Crystal	System	Functional	Minimum bond length from adsorbed-species hydrogen to surface ruthenium [Å]
atomic H on MeCp/Ru(0001) (2.5 MeCp per nm²)	1.59 nm² cell	rev-vdW-DF2	1.89